| Crystal | Space group | Case | Method | Remark | Result |
|---|---|---|---|---|---|
| In2PSb | R3m | - | MS2 | - | average DOS within approximately ±0.4 eV of the Fermi level 0.055 states/eV per atom |
| W4SeTe7 | Pm | Cr(W) center (site 3 of 4), Cr doping level: 12.5% | HSE03 | doubtful | calculated widest band gap in the vicinity of the Fermi level 0.710 eV; calculated occupied-unoccupied gap 0.710 eV |